ordered AlAs0.5Sb0.5 (C222) was studied in PBEsol, where its theoretical band gap equals 1.05 eV.
Within PBE, Ba2SbI (P4/mmm) (+1.6% biaxial strain in the (001) plane) is found to have a lowest optical phonon at the zone centre (negative if imaginary) of 34.33 cm⁻¹.